Computed values

Compound; Case; Method; Remark; Result
hydroxylated ZrO2(-111) in the monoclinic phase, with 4.5 bridging OH/nm²; "reaction C4H10O3P* + H2O → BuPO3H2 + OH* at a full inhibitor layer of butylphosphonic acid (bound by BuPO3H2 + OH* → PC4H10O3* + H2O; 4.5 per nm²), supercell area of 1.33 nm²"; r²SCAN+rVV10; "other bonds change too; the reference surface relaxed to a lower form"; length of the new O-Zr bond in the product 2.28 Å
β-phase ZrF4(-111); ligand transfer F* + Hacac → acac* + HF, which hands acac to a top Zr atom (originally bonded to 6 F), cell area 1.80 nm²; r²SCAN+rVV10; -; length of the newly formed O-Zr bond in the product 2.07 Å